Computed values

Crystal & Symmetry & System & Theory & Largest atomic spin magnetic moment [Bohr magnetons] \\
\hline
ZnFeLa$_{2}$O$_{6}$ & R$\bar{3}$ & under an applied pressure of 20 GPa & HSE06 & 1.811 \\
CuCl$_{3}$ & C2/m & - & HISS & 0.827 \\